ordered Hf0.8Ti0.2C (I4/m, #87) / GGA-PBEsol (remark: without LO-TO splitting) / highest zone-center phonon frequency: 660 cm⁻¹
TiMoN (P4/nmm, #129) / GGA-PBEsol (remark: without LO-TO splitting) / highest zone-center phonon frequency: 635 cm⁻¹
CoNiCuAl2 (P3m1, #156) / EAM (force field) (remark: without LO-TO splitting) / highest zone-center phonon frequency: 330 cm⁻¹
SrPtGa3 (I4mm, #107) / PET-OMat-S (machine-learned potential) (remark: without LO-TO splitting) / highest zone-center phonon frequency: 192 cm⁻¹
GdNiAl (P-62m, #189) / r²SCAN (remark: without LO-TO splitting) / highest zone-center phonon frequency: 308 cm⁻¹
Ti4AuZn (P4/mmm, #123) / GGA-PBEsol (remark: without LO-TO splitting) / highest zone-center phonon frequency: 297 cm⁻¹
Mg4Pt5Al (P4/mmm) / PET-OMAD-S (machine-learned potential) (remark: without LO-TO splitting) / highest zone-center phonon frequency: 333 cm⁻¹
AgZn2BO4 (I-42m, #121) / MACE-MPA-0 (machine-learned potential) (remark: without LO-TO splitting) / highest zone-center phonon frequency: 828 cm⁻¹
BaRu2O8 (C2/m, #12) / MACE-MPA-0 (machine-learned potential) (remark: without LO-TO splitting) / highest zone-center phonon frequency: 865 cm⁻¹
Mn2ZnC (R3m, #160) / r²SCAN (remark: doubtful; without LO-TO splitting) / highest zone-center phonon frequency: 626 cm⁻¹
MgScZr2 (P4mm, #99) / PET-MAD-S 1.6 (machine-learned potential) (remark: without LO-TO splitting) / highest zone-center phonon frequency: 221 cm⁻¹
SrYSe2F (P4/nmm, #129) / GGA-PBEsol (remark: without LO-TO splitting) / highest zone-center phonon frequency: 299 cm⁻¹
V7Co (I4/mmm, #139) / MEAM (force field) (remark: without LO-TO splitting) / highest zone-center phonon frequency: 253 cm⁻¹
Sr2Cu (Pnma, #62) / GGA-PBEsol (remark: without LO-TO splitting) / highest zone-center phonon frequency: 177 cm⁻¹
ScZr2Ni2 (P4/mbm, #127) / MACE-MPA-0 (machine-learned potential) (remark: without LO-TO splitting) / highest zone-center phonon frequency: 184 cm⁻¹
CdHg2SeTe2 (Imm2, #44) / MACE-MPA-0 (machine-learned potential) (remark: without LO-TO splitting) / highest zone-center phonon frequency: 149 cm⁻¹
NbRuCu (I4mm) / GGA-PBEsol (remark: without LO-TO splitting) / highest zone-center phonon frequency: 241 cm⁻¹
HfZr3NbN5 (I4mm, #107) / PET-OMAD-S (machine-learned potential) (remark: without LO-TO splitting) / highest zone-center phonon frequency: 575 cm⁻¹
Cd5SSeTe3 (R3m) / Stillinger-Weber (force field) (remark: without LO-TO splitting) / highest zone-center phonon frequency: 338 cm⁻¹
Pt5NiCu6 (Immm, #71) / PET-OMat-S (machine-learned potential) (remark: without LO-TO splitting) / highest zone-center phonon frequency: 228 cm⁻¹
Cr2Fe (Fmmm, #69) / GGA-PBEsol (remark: without LO-TO splitting) / highest zone-center phonon frequency: 314 cm⁻¹
Sc2CrC2 (C2/m) / GGA-PBEsol (remark: without LO-TO splitting) / highest zone-center phonon frequency: 744 cm⁻¹
LaCrAs2 (R-3m, #166) / GGA-PBEsol (remark: without LO-TO splitting) / highest zone-center phonon frequency: 239 cm⁻¹
Cs2PbCl6 (P-3m1, #164) / SevenNet-l3i5 (machine-learned potential) (remark: doubtful: it relaxed to a cell whose proportions differ from the given one's by over 8%; without LO-TO splitting) / highest zone-center phonon frequency: 257 cm⁻¹